Simulation summary

1. Pt2AgSi (space group Cmcm): r2SCAN meta-GGA density 14.02 g/cm³, energy above competing phases 122 meV/atom, states at Fermi level 0.26 per eV per atom
2. La2Zr2As2O3 (space group I4/mmm): r2SCAN meta-GGA bulk modulus 90 GPa
3. Ba2CaWO6 (space group I4/m): GGA-PBE energy of formation -2.81 eV per atom
4. HfTiNi2Si2 (space group Pmn21): GGA-PBE volume 14.0 Å³ per atom
5. CoO(OH) (space group Fdd2): r2SCAN+rVV10 energy of formation -1.29 eV per atom
6. K2CrO3 (space group Cmc21): r2SCAN meta-GGA volume 18.1 Å³ per atom
7. CsBiS2 (space group R-3m): r2SCAN meta-GGA net moment 0.00 μB per atom
8. Ca2MnOsO6 (space group P21/c): r2SCAN meta-GGA energy of formation -2.32 eV per atom
9. Ca4Sb2O (space group P21/m): r2SCAN+rVV10 density 3.57 g/cm³, energy above competing phases 137 meV/atom, cohesive energy 4.22 eV/atom
10. W2OsB2 (space group Cmmm), non-spin-polarized: r2SCAN meta-GGA energy of formation -0.19 eV per atom
11. Fe3ZnGe2 (space group P6/mmm): r2SCAN meta-GGA density 7.15 g/cm³, cohesive energy 3.86 eV/atom, states at Fermi level 0.438 per eV per atom
12. U4BN3 (space group R-3m): r2SCAN meta-GGA energy of formation -1.02 eV per atom